formula, case, theory, remark, shortest bond from adsorbate Hf to surface S [Å], "shortest hydrogen bond (S-H···Cl, from the surface's H to the acceptor) [Å]", largest change in Hf-Cl bond length on adsorption [Å]
"HfCl4 adsorbed on zinc-blende ZnS(110), with one H2S for each top Zn, a third of them split into SH and H", "not dissociated, surface concentration 0.82E14 cm-2", r2SCAN+rVV10, "at best metastable, as a reacted form is lower in r2SCAN+rVV10", 2.75, 2.36, 0.056